## (001)-oriented MgO<sub>2</sub>Zn surface (I4<sub>1</sub>/amd, #141), 6.5 Å thick film
HSE06@PBE results
calculated electronic band gap: 2.87 eV
expt.: Mg0.5Zn0.5O (alloy): band gap = 4.5 eV (film)